{"formula": "CrNa2Br4", "sg": "C2/m, no. 12", "xc": "r2SCAN+U+rVV10", "distance to the next valence band of its spin [eV]": 0.82}
{"formula": "C4H2N2NiO5S", "sg": "P21", "xc": "r2SCAN+rVV10", "distance to the next valence band of its spin [eV]": 0.01}
{"formula": "FeBrCl2", "sg": "Imma, no. 74", "xc": "r2SCAN+U+rVV10", "distance to the next valence band of its spin [eV]": 0.75}
{"formula": "AgCO3", "sg": "C2/c, no. 15", "xc": "r²SCAN", "distance to the next valence band of its spin [eV]": 0.00}
{"formula": "VRa3O5", "sg": "I4/mcm, no. 140", "xc": "r2SCAN+U", "distance to the next valence band of its spin [eV]": 1.37}
{"formula": "MnHgLi2Br6", "sg": "R3, no. 146", "xc": "r2SCAN+U+rVV10", "distance to the next valence band of its spin [eV]": 0.06}
{"formula": "Np2BiTl3O9", "sg": "P-3m1, no. 164", "xc": "r²SCAN", "distance to the next valence band of its spin [eV]": 0.14}
{"formula": "ZrK2CsCl8", "sg": "P2/m, no. 10", "xc": "r2SCAN+rVV10", "distance to the next valence band of its spin [eV]": 1.07}
{"formula": "GaIrFeTi", "sg": "F-43m, no. 216", "xc": "r²SCAN", "distance to the next valence band of its spin [eV]": 0.00}
{"formula": "NpLiI6", "sg": "P-31m, no. 162", "xc": "r2SCAN+rVV10", "distance to the next valence band of its spin [eV]": 0.11}
{"formula": "LiTaMo2O6", "sg": "R3", "xc": "r2SCAN+U", "distance to the next valence band of its spin [eV]": 0.05}
{"formula": "Co2P3O10", "sg": "P-1, no. 2", "xc": "r2SCAN+U", "distance to the next valence band of its spin [eV]": 0.16}
{"formula": "V2TiScO6", "sg": "R3, no. 146", "xc": "r2SCAN+U", "distance to the next valence band of its spin [eV]": 0.00}
{"formula": "BaMoAs2O8", "sg": "P-3, no. 147", "xc": "r2SCAN+U", "distance to the next valence band of its spin [eV]": 0.03}
{"formula": "UScSr2O6", "sg": "P21/c, no. 14", "xc": "r2SCAN+U", "distance to the next valence band of its spin [eV]": 0.00, "distance to the valence top of the other spin [eV]": 1.29}
{"formula": "RhCoSrO6", "sg": "P1, no. 1", "xc": "r2SCAN+U", "distance to the next valence band of its spin [eV]": 0.05}
{"formula": "ScCoKBr6", "sg": "C2, no. 5", "xc": "r2SCAN+U+rVV10", "distance to the next valence band of its spin [eV]": 0.01}
{"formula": "Cu3AgRb4F12", "sg": "I4/mmm, no. 139", "xc": "r²SCAN", "distance to the next valence band of its spin [eV]": 0.09}
{"formula": "NpSrRbBr6", "sg": "P-31c, no. 163", "xc": "r2SCAN+rVV10", "distance to the next valence band of its spin [eV]": 0.00, "distance to the valence top of the other spin [eV]": 2.17}
{"formula": "GdPS4 (gadolinium thiophosphate)", "sg": "I41/acd, no. 142", "xc": "r²SCAN", "distance to the next valence band of its spin [eV]": 0.00}
{"formula": "V2LuO6", "sg": "P-1, no. 2", "xc": "r2SCAN+U", "distance to the next valence band of its spin [eV]": 0.00}
{"formula": "MnSO4·4H2O", "sg": "P21/c, no. 14", "xc": "r2SCAN+U+rVV10", "distance to the next valence band of its spin [eV]": 0.00}
{"formula": "FeIF3", "sg": "P21/c, no. 14", "xc": "r2SCAN+U", "distance to the next valence band of its spin [eV]": 0.22}
{"formula": "Na2AlRh2O6", "sg": "C2/m", "xc": "r²SCAN", "distance to the next valence band of its spin [eV]": 0.00}
{"formula": "NiEuLiF6", "sg": "P-31c, no. 163", "xc": "r2SCAN+U", "distance to the next valence band of its spin [eV]": 0.00}
{"formula": "KBaPdF6", "sg": "Cm", "xc": "r²SCAN", "distance to the next valence band of its spin [eV]": 1.01}
{"formula": "Fe2TlCl8", "sg": "C2/m, no. 12", "xc": "r2SCAN+U+rVV10", "distance to the next valence band of its spin [eV]": 0.90}
{"formula": "WO(PO4)", "sg": "C2/c", "xc": "r2SCAN+U", "distance to the next valence band of its spin [eV]": 0.00}
{"formula": "Rb7GdFe6O34P8", "sg": "P-1, no. 2", "xc": "r2SCAN+U", "distance to the next valence band of its spin [eV]": 0.12, "distance to the valence top of the other spin [eV]": 0.11}
{"formula": "Al2MnBr2Cl6", "sg": "C2/m, no. 12", "xc": "r2SCAN+U+rVV10", "distance to the next valence band of its spin [eV]": 0.00}
{"formula": "FeBiTl2O6", "sg": "C2/c, no. 15", "xc": "r2SCAN+U", "distance to the next valence band of its spin [eV]": 0.00}
{"formula": "ScGdH2Br4", "sg": "P-6m2, no. 187", "xc": "r2SCAN+rVV10", "distance to the next valence band of its spin [eV]": 0.51}